First-principles data

InAl2GaAs3Sb (space group #1), P1 ordering, 58% unlike pairs; r²SCAN+D3(BJ) (remark: doubtful: it includes the strain energy of another functional's geometry); energy relative to the Cm order with 54% unlike pairs 0.605 meV/atom